At the r2SCAN level, the (10-10) surface of Ru5Ir (P-62m) (16.2 Å film) shows a work function of 4.38 eV. According to HSE12, Y8C3N (#166) has a density of states within about 0.4 eV of the Fermi level of 0.383 states/eV per atom. According to PET-OMat-S (machine-learned potential), Hf5TiRh4 (#123) has a shear modulus (Hill average) of 29.93 GPa, a Young's modulus (Hill average) of 84.34 GPa, an elastic constant C11 of 182.3 GPa, an elastic constant C12 of 174.3 GPa, an elastic constant C13 of 118.8 GPa and an elastic constant C33 of 206.6 GPa. According to r2SCAN, the Ru2GeSi (001) surface (#4) (9.5 Å thin film) has a mean distance to the nearest neighbour of 2.398 Å, a distance between the film's outermost nuclei of 8.646 Å and a shortest distance between two atoms of 2.324 Å.